Crystal & Space group & Case & Method & Remark & Result \\
\hline
shorted metal-ferroelectric-metal structure of Pca2_1 Hf$_{0.5}$Zr$_{0.5}$O$_{2}$(001) with Ta-terminated TaN(111) as top and bottom electrodes & - & 6 cation planes thick, ordered alloy, rock-salt TaN strained to fit the film, abrupt single-domain model, polarization counted from cubic fluorite, at the interface that the polarization points toward & r²SCAN+rVV10 & not checked against measurements; an electrode reconstructed & Hf(film)–Ta(electrode) contacts per unit interface area 15.1 per nm²; shortest Hf(film)–Ta(electrode) distance 2.91 Å; mean contact distance between the film's hafnium and the electrode's tantalum atoms 3.35 Å \\
atomic H adsorbed on Mo(110) precovered with 14.3 Si per nm² & - & 1.75 nm² cell & r²SCAN+rVV10//rev-vdW-DF2 & the same calculation in rev-vdW-DF2 missed its lab check on clean surfaces; the surface itself rearranges & E$_{form}$ (ref. H$_{2}$(g)) -0.48 eV \\
Mo(N(CH3)2)2 adsorbed on Mo/N-terminated β-Mo2N(001) & - & - & rev-vdW-DF2 & - & shortest bond from adsorbate Mo to surface Mo 2.28 Å; closest N(ads)–Mo(surf) contact 2.21 Å; Mo–N bond length in the adsorbate 2.13 Å; maximum C–N bond distance in the adsorbate 1.48 Å \\
an extra La atom in amorphous silicon oxycarbide with 9% C and no H & - & charge +1, mean over cells & DD-PBE0 on r²SCAN geometries & not checked against measurements; the glass is a bond-switching model; an electronic state is unsure; a lower path may be missing & overall barrier to travel 10 Å from the most stable position 3.65 eV \\
wurtzite ZnO & P6$_{3}$mc, #186 & cobalt interstitial & DD-RSH-CAM & a lower state may be missing; this method missed its lab check on levels & zero-phonon line (ZPL) for electron capture at q = +3 3.36 eV; reorganisation energy λ for electron capture by a centre of charge +3 1.20 eV; mean phonon energy E$_{ph}$ for capture of an electron by the +3 charge state 71 meV; classical electron capture barrier ΔE$_{b}$ (initial charge +3) 0.97 eV; PL band maximum ħω_max for radiative capture of a CBM electron in charge state +3 2.15 eV; spectral width of the emission at room temperature (e⁻ capture, initial q = +3) 0.73 eV \\
ilmenite-type AgBiO$_{3}$ & - & r2SCAN structure & HSE06 + Boltzmann transport with a constant mean free path & not checked against measurements; its Fermi surface is small, so slight doping could change this greatly; this method found a gap on its coarse mesh, which may be false & Δρ$_{⊥}$/ρ$_{0}$ (orbital, averaged over three axes, Bλ = 100 T·nm) 1.8 %; Δρ$_{⊥}$/ρ$_{0}$ (orbital, averaged over three axes, Bλ = 1000 T·nm) 110 %; longitudinal orbital MR (three-axis average, field × mean free path = 100 T nm) 0.21 %; longitudinal orbital MR (three-axis average, field × mean free path = 1000 T nm) 5.5 % \\
gaseous RhCl(OH) & - & name: chloro(hydroxo)rhodium & ωB97M-V//ωB97X-D3(BJ) & - & Rh 4d contribution to the orbital from which the electron is removed in vertical ionisation 100 %; root-mean-square (RMS) radius of the orbital from which the electron is removed in vertical ionization 0.9 Å \\
surface formed by adsorbing HBr on bare MgO(100) at an areal density of 5.7 nm⁻² & - & removal of one surface atom as H2O(g), 1.41 nm² cell & HSE06//r²SCAN+rVV10 & not checked against measurements; a rebuilt layer, which a real surface needn't reach; an upper bound & removal energy at the easiest site found, with any ligands taken from the surface 1.71 eV \\
amorphous In-Zn oxide (In:Zn = 1:3) & - & Zn atom (bonded to 5 O; 3.76 Å from the defect) at an O vacancy (charge +2; the missing O was bonded to 1 In and 3 Zn; nearest metals Zn at 1.9 Å, In at 2.6 Å, Zn at 2.7 Å, Zn at 2.7 Å and Zn at 3.1 Å) & LAK on r²SCAN geometries & such values missed their lab check; a learned potential made the glass & QCC C_Q for Zn-67 14.1 MHz \\
YScO3 & Pnma & - & GGA-PBEsol & - & static dielectric constant κ (at 0 K) 27.4 \\
the gas-phase dissociative electron attachment e⁻ + HfMeCl2 → HfCl2⁻ + CH3 & - & - & r²SCAN-D4//ωB97X-D3(BJ) & not checked against measurements & reaction threshold energy from thermochemistry at 0 K 1.95 eV \\
alpha-quartz SiO$_{2}$ & P3$_{2}$21, #154 & vacancy-hydrogen pair (V$_\text{Si}$–H$_\text{i}$), charge +1, spin 1, about C1 symmetry, nucleus: Si with 4 O at 1.57 to 1.80 Å, part of the defect, 3.48 Å from the atom with the most spin & PBEsol on HSE06 geometries & the isotropic part lacks core polarization & ²⁹Si isotropic hf coupling (A$_{xx}$ + A$_{yy}$ + A$_{zz}$)/3 0.13 MHz; silicon-29 dipolar hyperfine coupling constant (A∥ − A$_{iso}$)/2 -0.44 MHz \\